According to hybrid DFT (HSE06), orthorhombic Ba$_4$Cu$_4$Co$_2$O$_4$Se$_3$S (Amm2, orthorhombic) has a max. atomic spin moment m$_s$ of 2.630 μ_B.
According to AM05, a neutral platinum antisite on the zinc site (site 3 of 3) in monoclinic PtZn$_3$ (C2/m, monoclinic) (32-atom supercell) has a DOS within ~0.4 eV of E$_F$ of 0.306 states/eV per atom.